Computed values

| crystal | space group | system | theory | remark | isotropic ¹⁸⁹Os hyperfine coupling a [MHz] |
|---|---|---|---|---|---|
| monoclinic Ga1 In1 O4 Zn1 | P2/m | Os_Ga defect, Ga and Zn ordered in rows, charge +3, spin 1, about Cs symmetry, nucleus: Os with 5 O at 1.76 to 2.06 Å, part of the defect and with the most spin | HSE06 hybrid DFT | transition-metal guests' couplings missed their lab check; much of the isotropic part may be the PAW potential's error; the PAW potential made test molecules' isotropic parts too large; the orbital term is left out, and may be large; the isotropic part lacks core polarization; in a test radical the isotropic part was over 25% off the all-electron value | -304 |